With r2SCAN ΔSCF on r2SCAN+rVV10 geometries, we obtain for a C atom (in C5H7CuO2; bonded to O and 2 C; one of 2 alike) of the adsorbed product of the step O-H* + Cu(acac)2 → O-Cu(acac)* + Hacac on silanol-terminated SiO2 (α-cristobalite, (101) face) with 4.9 single ≡Si–OH sites per nm² (at a coverage of 0.61/nm²) (remark: not checked against measurements; the product may have lower forms) a core-level C 1s binding-energy shift (relative to C bonded to 4 H in gaseous CH4) of 2.08 eV, an initial-state part of the C 1s shift (relative to C bonded to 4 H in gaseous CH4) of 4.19 eV and a final-state (screening) part of the C 1s shift (relative to C bonded to 4 H in gaseous CH4) of -2.11 eV.
With r2SCAN ΔSCF on r2SCAN+rVV10 geometries, we obtain for a C atom (in C11H19O2; bonded to 4 C; one of 2 alike) of reacted 2,2,6,6-tetramethyl-3,5-heptanedione (enol) (split into C11H19O2 (on Zr) and H (on O)) on monoclinic ZrO2(-111) hydroxylated to 4.5 bridged OH groups/nm² (at a coverage of 0.56/nm²) (remark: not checked against measurements; other products may be lower) a core-level C 1s binding-energy shift (relative to C bonded to 4 C in gaseous Hthd, a mean over 2 such atoms) of -0.70 eV, an initial-state part of the C 1s shift (relative to C bonded to 4 C in gaseous Hthd, a mean over 2 such atoms) of 0.23 eV and a final-state (screening) part of the C 1s shift (relative to C bonded to 4 C in gaseous Hthd, a mean over 2 such atoms) of -0.93 eV.
Calculations on a C atom (bonded to 3 H and C; C-C 1.52 Å) of intact adsorbed Hf(NEtMe)4 on fluorinated m-HfO2(-111) at a coverage of 18.3 F atoms nm⁻² (at a coverage of 0.76/nm²) with HSE06 ΔSCF on r2SCAN+rVV10 geometries (remark: not checked against measurements; the surface is metastable, as it has a lower form; a bond of the surface opens) yield a core-level C 1s binding-energy shift (relative to C bonded to 3 H and C in gaseous Hf(NEtMe)4) of 1.73 eV.
Calculations on a C atom (bonded to 3 H and C; one of 2 alike) of intact adsorbed SiH3(NEt2) on Ru(0001)-(1×1)-H with H in all fcc hollows (at a coverage of 0.99/nm²) with PBEsol ΔSCF on r2SCAN+rVV10 geometries (remark: not checked against measurements; the hole is probably overscreened in this small cell) yield a core-level C 1s binding-energy shift (relative to C bonded to 3 H and C in gaseous SiH3(NEt2), after adding the adsorbate-free surface's work function) of -0.67 eV.
Calculations on a C atom (in C8H10O2Ru; bonded to 2 H, C and Ru; one of 2 alike) of the adsorbed product of the step Ru(dmbd)(CO)3 → Ru(dmbd)(CO)2* + CO* (dmbd = 2,3-dimethylbutadiene) on bare Ta(110) (coverage 0.81 per nm²) with PBEsol ΔSCF on r2SCAN+rVV10 geometries (remark: not checked against measurements; the product may have lower forms) yield a core-level C 1s binding-energy shift (relative to C bonded to 2 H, C and Ru in gaseous Ru(dmbd)(CO)3, after adding the adsorbate-free surface's work function) of -1.58 eV.
With HSE06 ΔSCF on r2SCAN+rVV10 geometries, we obtain for a C atom (in CO2; bonded to 2 O, and to Si of the surface) of reacted CO2 (inserted into a surface Si-Si bond) on Si(100)-(2×1):F with F–Si–Si–F dimers (at a coverage of 0.85/nm²) (remark: not checked against measurements; other products may be lower; less sure, as electrons probably drifted into a level that the hole pulls down) a core-level C 1s binding-energy shift (relative to C bonded to 2 O in gaseous CO2) of -3.94 eV.
Calculations on a C atom (bonded to 3 H and N; one of 8 alike) of intact adsorbed Hf(NMe2)4 on pristine NiAl(110) (at a coverage of 1.08/nm²) with RPBE ΔSCF on r2SCAN+rVV10 geometries (remark: not checked against measurements) yield a core-level C 1s binding-energy shift (relative to C bonded to 3 H and N in gaseous Hf(NMe2)4, a mean over 8 such atoms, after adding the adsorbate-free surface's work function) of -0.88 eV.
With HSE06 ΔSCF on r2SCAN+rVV10 geometries, we obtain for a C atom (in C2H8N, which has no bond to the surface; bonded to 3 H and N; one of 2 alike) of reacted HNMe2 (turned into C2H8N (with H from the slab, with no bond to the surface)) on anatase TiO2(001) hydroxylated to 4.7 terminal OH groups/nm² (at a coverage of 0.78/nm²) (remark: not checked against measurements; the real surface's full reconstruction is left out; other products may be lower) a core-level C 1s binding-energy shift (relative to C bonded to 3 H and N in gaseous HNMe2) of 1.12 eV.
Calculations on a C atom (bonded to 2 O, and to N of the surface) of intact adsorbed CO2 on pristine GaN(10-10) (at a coverage of 1.01/nm²) with PBEsol ΔSCF on r2SCAN+rVV10 geometries (remark: not checked against measurements; less sure, as electrons probably drifted into a level that the hole pulls down) yield a core-level C 1s binding-energy shift (relative to C bonded to 2 O in gaseous CO2) of -3.80 eV.
With r2SCAN ΔSCF on r2SCAN+rVV10 geometries, we obtain for a C atom (in C3H10AlN2O; bonded to 3 H and C; one of 2 alike) of the adsorbed product of the step N-AlMe(OiPr)* + N2H4 → N-Al(OiPr)(NHNH2)* + CH4 (earlier: AlMe2(OiPr) monomer binds at N-H and loses Me as CH4) on (10-10)-oriented AlN whose outermost Al atoms each carry one NH2 and whose outermost N atoms each carry one H (at a coverage of 1.08/nm²) (remark: not checked against measurements; the product may have lower forms) a core-level C 1s binding-energy shift (relative to C bonded to 3 H and C in gaseous AlMe2(OiPr)) of -0.97 eV, an initial-state part of the C 1s shift (relative to C bonded to 3 H and C in gaseous AlMe2(OiPr)) of 0.13 eV and a final-state (screening) part of the C 1s shift (relative to C bonded to 3 H and C in gaseous AlMe2(OiPr)) of -1.10 eV.
With r2SCAN ΔSCF on r2SCAN+rVV10 geometries, we obtain for a C atom (bonded to H, 2 C and Ir; one of 5 alike) of intact adsorbed (1,3-cyclohexadiene)(methylcyclopentadienyl)iridium on bare Ir(111) slab (at a coverage of 0.98/nm²) (remark: not checked against measurements; partly dissociated, with a bond stretched by over 18%) a core-level C 1s binding-energy shift (relative to C bonded to H, 2 C and Ir in gaseous Ir(MeCp)(chd), a mean over 5 such atoms, after adding the adsorbate-free surface's work function) of -0.29 eV, an initial-state part of the C 1s shift (relative to C bonded to H, 2 C and Ir in gaseous Ir(MeCp)(chd), a mean over 5 such atoms, after adding the adsorbate-free surface's work function) of 1.96 eV and a final-state (screening) part of the C 1s shift (relative to C bonded to H, 2 C and Ir in gaseous Ir(MeCp)(chd), a mean over 5 such atoms, after adding the adsorbate-free surface's work function) of -2.25 eV.
With HSE06 ΔSCF, we obtain for a C atom (bonded to 1 C at 1.63 Å and 3 Si at 1.91 to 1.95 Å; bonded to the added C; 3.6 Å into the 4H-SiC from the interface) at C on Si's site (charge 0; 2.3 Å into the 4H-SiC from the interface) in a stack of nitrided 4H-SiC(11-20)/SiO2 stack (remark: atoms' shifts narrowly missed their lab check; one small model of the interface) a core-level C 1s binding-energy shift (relative to the mean line inside the 4H-SiC without the defect) of 0.70 eV.